At the HSE12s level, Cu1 P1 Pd1 (space group F4̄3m) shows a near-Fermi-level density of states (DOS, window half-width ≈ 0.2 eV) of 0.394 states/eV per atom and a mean carrier speed at the Fermi energy of 9.824 10⁵ m/s.

At the HSE06 hybrid DFT level, Au2 Ge2 Sc1 Y1 (space group P3m1) (remark: doubtful: the average over energy may be far from the value at the Fermi level itself, and can even change the other way) shows a near-Fermi-level density of states (DOS, window half-width ≈ 0.2 eV) of 0.213 states/eV per atom.

According to r2SCAN meta-GGA, Ag2 Ti1 (space group P6/mmm) has a near-Fermi-level density of states (DOS, window half-width ≈ 0.2 eV) of 0.795 states/eV per atom, a mean carrier speed at the Fermi energy of 4.075 10⁵ m/s, a shear modulus (VRH average) of 39.43 GPa, an E_VRH of 106.8 GPa, an elastic stiffness constant C11 of 199.8 GPa and an elastic stiffness constant C12 of 108.1 GPa.

According to DFT (PBEsol), Co2 Ge1 Si2 (space group P3̄m1) (lattice fixed to that of Co₂Ga₂Ge) has a near-Fermi-level density of states (DOS, window half-width ≈ 0.2 eV) of 0.408 states/eV per atom, a free-carrier plasma energy averaged over all directions of 3.308 eV, a Drude ħω_p (ab-plane component) of 3.637 eV, a ħω_p,c of 2.523 eV, a (ρλ)_avg over directions of 18.62 10⁻¹⁶ Ω m² and a basal-plane resistivity scaling figure of merit (ρ0λ) of 16.02 10⁻¹⁶ Ω m².

According to TM, Pd1 Sr1 Zn2 (space group R3m) has a near-Fermi-level density of states (DOS, window half-width ≈ 0.2 eV) of 0.493 states/eV per atom and a mean carrier speed at the Fermi energy of 6.558 10⁵ m/s.

At the DFT-LDA level, Al1 Sc1 Si1 (space group P6̄2m) shows a near-Fermi-level density of states (DOS, window half-width ≈ 0.2 eV) of 0.441 states/eV per atom.

At the DFT (PBEsol) level, Ag1 Cu2 S4 Si1 (space group I4̄2m) shows a near-Fermi-level density of states (DOS, window half-width ≈ 0.2 eV) of 0.713 states/eV per atom, a shear modulus (VRH average) of 24.38 GPa, an E_VRH of 66.90 GPa, an elastic stiffness constant C11 of 108.4 GPa, an elastic stiffness constant C12 of 85.75 GPa and an elastic stiffness constant C13 of 74.38 GPa.

According to r2SCAN meta-GGA, Ag1 As1 Cl6 Rb1 (space group C2) (remark: doubtful: the average over energy may be far from the value at the Fermi level itself, and can even change the other way) has a near-Fermi-level density of states (DOS, window half-width ≈ 0.2 eV) of 0.578 states/eV per atom.

According to SOGGA, O6 Pd1 Pt2 Sr1 (space group Cmmm) (+1.5% biaxial strain parallel to (100)) has a near-Fermi-level density of states (DOS, window half-width ≈ 0.2 eV) of 0.232 states/eV per atom, a strain-induced change in total energy of 4.661 meV per atom and an average of the two in-plane principal stresses (tension taken as positive) of 4.043 GPa.

At the DFT (PBEsol) level, BaZnSi3 (space group I-4m2) (on the lattice of BaZnAl3) shows a near-Fermi-level density of states (DOS, window half-width ≈ 0.2 eV) of 0.399 states/eV per atom, a free-carrier plasma energy averaged over all directions of 4.407 eV, a Drude ħω_p (ab-plane component) of 4.762 eV, a ħω_p,c of 3.592 eV, a (ρλ)_avg over directions of 18.04 10⁻¹⁶ Ω m² and a basal-plane resistivity scaling figure of merit (ρ0λ) of 16.32 10⁻¹⁶ Ω m².

According to AM05, Mo7 Ti1 (space group P4/mmm) has a near-Fermi-level density of states (DOS, window half-width ≈ 0.2 eV) of 0.491 states/eV per atom.

According to LAK, Ir1 Ti1 W2 (space group P4₂/mmc) (lattice fixed to that of TiV₂Ir) has a near-Fermi-level density of states (DOS, window half-width ≈ 0.2 eV) of 0.846 states/eV per atom.

At the r2SCAN meta-GGA level, B1 Ga2 In1 Sb4 (space group R3m) shows a near-Fermi-level density of states (DOS, window half-width ≈ 0.2 eV) of 0.059 states/eV per atom.

At the HSE06 hybrid DFT level, Ti2Ru3Ga (space group P4/mmm) (remark: doubtful) shows a near-Fermi-level density of states (DOS, window half-width ≈ 0.2 eV) of 0.336 states/eV per atom.

At the HSE06 hybrid DFT level, Au2 Cu1 Ta1 (space group P4mm) shows a near-Fermi-level density of states (DOS, window half-width ≈ 0.2 eV) of 0.510 states/eV per atom.

According to vdW-DF2, TiAl3-type Pd3In (space group I4/mmm) (at 2.5 GPa) has a near-Fermi-level density of states (DOS, window half-width ≈ 0.2 eV) of 0.411 states/eV per atom and a mean carrier speed at the Fermi energy of 6.401 10⁵ m/s.